Q: What does HSE06-D3(BJ)//r2SCAN+rVV10 give for the reaction O-Si(SiCl3)Cl2* + tBuOH → O-Si(SiCl3)Cl(OtBu)* + HCl (co-reactant's ligand exchange; following O-H* + Si2Cl6 → O-Si(SiCl3)Cl2* + HCl; the grafted Si is bonded to one O of the surface; SiCl3 = trichlorosilyl) on α-cristobalite SiO2(101) surface with 4.9 single silanol groups/nm² (slab area 1.63 nm² per cell) (remark: not checked against measurements)?
A: The energy change on reactant adsorption (adsorbed minus separated) is -0.86 eV, the E(separated products) − E(separated reactants) is -0.28 eV, the reaction energy from isolated reactants to adsorbed products (before desorption) is -0.78 eV and the desorption energy of the gas-phase product is 0.50 eV.